First-principles data

vdW-DF2 gives SrCu (space group #166) an atomic volume of 32.6 Å3/atom.

rVV10 predicts that Pb$_{3}$Zn$_{2}$Se$_{5}$ (space group #160) (under biaxial strain of -1% in the (0001) plane) has a computed band gap of 0.64 eV.

DFT (PBEsol) predicts that TaNb$_{5}$Te$_{6}$ (space group #189) has a formation energy from the elements of -0.16 eV atom⁻¹.

mBEEF gives Hf4CO3 (space group P4/mmm) an electronic DOS in a window of about ±0.2 eV centered on the Fermi energy of 0.385 states/eV per atom.

r2SCAN meta-GGA gives NbRuCu$_{4}$ (space group #216) a formation energy from the elements of -0.03 eV atom⁻¹.

DFT (PBEsol) predicts that NiCuAl (space group #74) has a formation energy from the elements of -0.10 eV atom⁻¹.

r²SCAN+D3(BJ)-ATM gives LaPtSbO$_{6}$ (space group #149) (under biaxial strain of -1.6% in the (0001) plane) a computed band gap of 2.92 eV.

HSE06 hybrid DFT predicts that CuBiS$_{2}$ (space group #122) (remark: without LO-TO splitting) has a maximum zone-center phonon frequency (no LO-TO splitting) of 280 cm^-1.

CAM-B3LYP predicts that TeSe$_{2}$ (space group #166) has a computed band gap of 2.42 eV.

HSE06 hybrid DFT gives CaNiC (space group #131) (lattice fixed to that of CaNiN) a computed band gap of 0.00 eV.

r2SCAN meta-GGA predicts that Ca$_{2}$BN$_{2}$Br (space group #166) has a lowest optical phonon frequency at Γ (imaginary shown as negative) of 78.17 cm^-1, a direction-averaged lattice contribution to the thermal conductivity at room temperature of 6.973 W/m·K, a κ$_{L}$ perpendicular to c at room temperature of 8.365 W/m·K, a c-axis lattice thermal conductivity at room temperature of 4.191 W/m·K and an average κ$_{L}$ at room temperature (isotopically pure) of 7.155 W/m·K.

DFT (PBEsol) gives Li$_{6}$SbO$_{5}$I (space group #216) (remark: without LO-TO splitting) a maximum zone-center phonon frequency (no LO-TO splitting) of 723 cm^-1.